Computed values

According to DFT (r2SCAN), an In atom (bonded to 5 O; 3.37 Å from the defect) at interstitial H (charge -1; as H on metal; nearest metals Zn at 1.7 Å, Zn at 1.8 Å, Zn at 2.9 Å, Zn at 2.9 Å and In at 3.1 Å) in amorphous mixed oxide of indium, gallium and zinc in the atomic proportions 5:1:6 (remark: such values missed their lab check, which had only other elements; a learned potential made the glass; usually not the lowest form at this charge; the sign means little, as η is near 1) has a quadrupole coupling C_Q of ¹¹⁵In of 189 MHz and a field-gradient asymmetry η of 0.91.

According to HSE06 on r2SCAN geometries, an In atom (bonded to 5 O at 2.14 to 2.29 Å) in amorphous In-Zn oxide (In:Zn = 5:1) (defect-free, quenched sample 4) (remark: such values missed their lab check, which had only other elements; a learned potential made the glass) has a quadrupole coupling C_Q of ¹¹⁵In of 145 MHz.

At the DFT (r2SCAN) level, an In atom (bonded to 6 O at 2.10 to 2.33 Å) in amorphous oxide of In and Ga in the atomic ratio 3:1 (defect-free, quenched sample 7) (remark: such values missed their lab check, which had only other elements; a learned potential made the glass) shows a quadrupole coupling C_Q of ¹¹⁵In of 234 MHz and a field-gradient asymmetry η of 0.33.

According to DFT (r2SCAN), an In atom (bonded to 5 O at 2.04 to 2.26 Å) in amorphous oxide of In and Ga in the atomic ratio 1:2 (defect-free, quenched sample 3) (remark: such values missed their lab check, which had only other elements; a learned potential made the glass) has a quadrupole coupling C_Q of ¹¹⁵In of -169 MHz and a field-gradient asymmetry η of 0.58.

According to LAK on r2SCAN geometries, an In atom (neighbours O at 2.13, 2.13, 2.18, 2.21 and 2.23 Å; H at 1.86 Å; nearest metal Ga at 3.13 Å; 1.86 Å from the defect) at an O vacancy with one H 4.1 Å away (charge -1; as H on metal; the missing O was bonded to 3 In and 1 Ga; the metals nearest to the vacant site are In at 1.6 Å, In at 1.7 Å, In at 2.5 Å, In at 3.3 Å and In at 3.4 Å) in amorphous mixed oxide of indium, gallium and zinc in the atomic proportions 4:1:1 (remark: such values missed their lab check, which had only other elements; a learned potential made the glass; it may ionize in a larger cell; metals trap two of the electrons, and in HSE06 such forms are almost never as stable as charge +1; the sign means little, as η is near 1) has a quadrupole coupling C_Q of ¹¹⁵In of -115 MHz and a field-gradient asymmetry η of 0.90.

At the LAK on r2SCAN geometries level, an In atom (bonded to 5 O and 1 H; to 6 O without the defect; 2.15 Å from the defect) at an O vacancy holding one H (charge +1; as H on metal; the missing O was bonded to 4 In; nearest metals In at 2.0 Å, In at 2.2 Å, In at 2.2 Å, In at 2.3 Å and Ga at 3.3 Å) in amorphous In-Ga-Zn oxide (In:Ga:Zn = 3:2:1) (remark: such values missed their lab check, which had only other elements; a learned potential made the glass) shows a quadrupole coupling C_Q of ¹¹⁵In of 270 MHz.

At the HSE06 on r2SCAN geometries level, an In atom (bonded to 4 O and 1 H; to 5 O without the defect; 1.97 Å from the defect) at an O vacancy holding one H (charge -1; as H on metal; the missing O was bonded to 2 In and 1 Ga; nearest metals Ga at 1.9 Å, In at 2.2 Å, In at 2.3 Å, In at 3.0 Å and In at 3.6 Å) in amorphous oxide of In and Ga in the atomic ratio 2:1 (remark: such values missed their lab check, which had only other elements; a learned potential made the glass; it may ionize in a larger cell; metals trap two of the electrons, and in HSE06 such forms are almost never as stable as charge +1; includes a lasting rearrangement of the glass) shows a quadrupole coupling C_Q of ¹¹⁵In of -188 MHz.

According to HSE06 on r2SCAN geometries, an In atom (bonded to 5 O at 2.05 to 2.22 Å) in amorphous oxide of In and Zn in the atomic ratio 2:1 (defect-free, quenched sample 8) (remark: such values missed their lab check, which had only other elements; a learned potential made the glass) has a quadrupole coupling C_Q of ¹¹⁵In of 268 MHz.